Calculated properties

[a mean-field microkinetic model on r2SCAN+rVV10//rev-vdW-DF2 (worse than guessing on published processes)] thermal ABC-type ALD of Ti5Si3 (A = TiCl4, B = SiCl4, C = H2) on Si/Ti-terminated Ti5Si3(0001), doses: 10 Pa for 2 s then 100 Pa for 10 s then 100 Pa for 10 s, with 5 s purges (remark: this model missed its lab check; some by-products' volatility is assumed; etching; that may be false, as this functional puts deposition too far uphill): net growth per cycle (GPC) of Si at 300 °C = -0.29 atoms/nm², net growth per cycle (GPC) of Ti at 300 °C = -0.49 atoms/nm², net growth per cycle (GPC) of Si at 400 °C = -1.4 atoms/nm², net growth per cycle (GPC) of Ti at 400 °C = -2.3 atoms/nm²